PBEsol+DMFT gives CuCo4Se8 [No. 216] a largest local d moment surviving at long times in the paramagnet of 0.098 Bohr magnetons, a highest instantaneous on-site magnetic moment of the d electrons of 1.355 Bohr magnetons and a quasi-particle mass in units of the bare band mass of 1.155.

PBEsol+DMFT predicts that SnAu2Mn [No. 225] (uniaxial strain ∥ [111]: -0.75%) has a largest local d moment surviving at long times in the paramagnet of 3.792 Bohr magnetons and a highest instantaneous on-site magnetic moment of the d electrons of 3.875 Bohr magnetons.

PBEsol+DMFT gives Zr3Ti3Sn2Si [P-62m] a largest local d moment surviving at long times in the paramagnet of 0.138 Bohr magnetons, a highest instantaneous on-site magnetic moment of the d electrons of 1.643 Bohr magnetons and a quasi-particle mass in units of the bare band mass of 1.117.

PBEsol+DMFT gives V2Se3 [No. 167] (remark: not the ground state) a largest local d moment surviving at long times in the paramagnet of 1.307 Bohr magnetons, a highest instantaneous on-site magnetic moment of the d electrons of 2.178 Bohr magnetons and a quasi-particle mass in units of the bare band mass of 2.828.

PBEsol+DMFT predicts that V2CuS6 [No. 12] has a largest local d moment surviving at long times in the paramagnet of 0.112 Bohr magnetons, a highest instantaneous on-site magnetic moment of the d electrons of 1.746 Bohr magnetons and a quasi-particle mass in units of the bare band mass of 1.077.

PBEsol+DMFT gives Al3Fe4 [No. 139] a largest local d moment surviving at long times in the paramagnet of 1.323 Bohr magnetons, a highest instantaneous on-site magnetic moment of the d electrons of 2.099 Bohr magnetons and a quasi-particle mass in units of the bare band mass of 2.983.

PBEsol+DMFT predicts that VNa3Te4 [No. 160] has a largest local d moment surviving at long times in the paramagnet of 0.105 Bohr magnetons and a highest instantaneous on-site magnetic moment of the d electrons of 1.840 Bohr magnetons.

PBEsol+DMFT predicts that Ag4CoY5 [No. 123] has a largest local d moment surviving at long times in the paramagnet of 0.693 Bohr magnetons, a highest instantaneous on-site magnetic moment of the d electrons of 1.574 Bohr magnetons and a quasi-particle mass in units of the bare band mass of 1.454.

PBEsol+DMFT gives Co2FeNi6 [C2/m] a largest local d moment surviving at long times in the paramagnet of 2.350 Bohr magnetons and a highest instantaneous on-site magnetic moment of the d electrons of 2.652 Bohr magnetons.

PBEsol+DMFT predicts that AlCr4Mo [No. 216] has a largest local d moment surviving at long times in the paramagnet of 0.139 Bohr magnetons, a highest instantaneous on-site magnetic moment of the d electrons of 1.936 Bohr magnetons and a quasi-particle mass in units of the bare band mass of 1.224.

PBEsol+DMFT predicts that BiFeO3 [P4mm] (+3% uniaxial strain along [100], other dimensions held) has a largest local d moment surviving at long times in the paramagnet of 4.676 Bohr magnetons and a highest instantaneous on-site magnetic moment of the d electrons of 4.706 Bohr magnetons.

PBEsol+DMFT predicts that Ni3Si [Pm-3m] (-2% biaxial strain in the (110) plane) has a largest local d moment surviving at long times in the paramagnet of 0.074 Bohr magnetons, a highest instantaneous on-site magnetic moment of the d electrons of 0.999 Bohr magnetons and a quasi-particle mass in units of the bare band mass of 1.456.

PBEsol+DMFT predicts that CoTi3Hf3SeS [No. 174] (+1.6% equibiaxial strain in (0001), other strain components zero) has a largest local d moment surviving at long times in the paramagnet of 0.145 Bohr magnetons, a highest instantaneous on-site magnetic moment of the d electrons of 1.616 Bohr magnetons and a quasi-particle mass in units of the bare band mass of 1.152.

PBEsol+DMFT gives Ga2Al3MnY3 [No. 189] (in the Y3MnAl3Si2 lattice) a largest local d moment surviving at long times in the paramagnet of 2.878 Bohr magnetons and a highest instantaneous on-site magnetic moment of the d electrons of 3.152 Bohr magnetons.

PBEsol+DMFT predicts that Ni3Pd3Fe2 [No. 47] (biaxially strained by -3% in the (001) plane) has a largest local d moment surviving at long times in the paramagnet of 2.762 Bohr magnetons and a highest instantaneous on-site magnetic moment of the d electrons of 2.916 Bohr magnetons.

PBEsol+DMFT gives full-Heusler AlFeCo2 a largest local d moment surviving at long times in the paramagnet of 2.557 Bohr magnetons and a highest instantaneous on-site magnetic moment of the d electrons of 2.770 Bohr magnetons.

PBEsol+DMFT predicts that PdSrBr6 [No. 166] has a largest local d moment surviving at long times in the paramagnet of 0.000 Bohr magnetons and a highest instantaneous on-site magnetic moment of the d electrons of 0.991 Bohr magnetons.

PBEsol+DMFT gives Co2C [Pnnm] a largest local d moment surviving at long times in the paramagnet of 0.221 Bohr magnetons, a highest instantaneous on-site magnetic moment of the d electrons of 1.452 Bohr magnetons and a quasi-particle mass in units of the bare band mass of 1.518.

PBEsol+DMFT predicts that GaInCo2Ir2Hf2 [No. 115] has a largest local d moment surviving at long times in the paramagnet of 0.608 Bohr magnetons, a highest instantaneous on-site magnetic moment of the d electrons of 1.490 Bohr magnetons and a quasi-particle mass in units of the bare band mass of 1.858.

PBEsol+DMFT gives CoTa [No. 123] (remark: not the ground state) a largest local d moment surviving at long times in the paramagnet of 0.799 Bohr magnetons, a highest instantaneous on-site magnetic moment of the d electrons of 1.584 Bohr magnetons and a quasi-particle mass in units of the bare band mass of 2.135.

PBEsol+DMFT gives Cu2Co [No. 11] (remark: not the ground state) a largest local d moment surviving at long times in the paramagnet of 1.127 Bohr magnetons, a highest instantaneous on-site magnetic moment of the d electrons of 1.657 Bohr magnetons and a quasi-particle mass in units of the bare band mass of 3.537.

PBEsol+DMFT predicts that Ga2NbZr3C2 [No. 164] has a largest local d moment surviving at long times in the paramagnet of 0.048 Bohr magnetons, a highest instantaneous on-site magnetic moment of the d electrons of 1.696 Bohr magnetons and a quasi-particle mass in units of the bare band mass of 1.030.

PBEsol+DMFT predicts that GaPdCl6 [No. 2] has a largest local d moment surviving at long times in the paramagnet of 0.623 Bohr magnetons and a highest instantaneous on-site magnetic moment of the d electrons of 1.129 Bohr magnetons.

PBEsol+DMFT predicts that Y2CoNi4Si3 [P-4m2] has a largest local d moment surviving at long times in the paramagnet of 1.167 Bohr magnetons, a highest instantaneous on-site magnetic moment of the d electrons of 1.696 Bohr magnetons and a quasi-particle mass in units of the bare band mass of 2.393.